First-principles data

alpha-Al2O3 (#167), interstitial C, total magnetization (μB): 1 for q = +3, 0 for q = +2 by HSE06 (remark: the same atoms are lower as another defect; such barriers missed their lab check, and real ones can be far lower) => electron capture barrier from Marcus theory (initial charge state +3) 0.99 eV, classical hole capture barrier at charge +2 from the configuration coordinate diagram 0.00 eV, Marcus barrier for valence-band hole capture by the +2 charge state 0.00 eV
m-HfO2, Rh replacing Hf, total magnetization (μB): 2 for q = +1, 1 for q = 0 by DD-r²SCAN (remark: the spin is unsure; the carrier changes its orbital on the way; the host also self-traps holes; such barriers missed their lab check, and real ones can be far lower) => Marcus barrier for valence-band hole capture by the 0 charge state 0.05 eV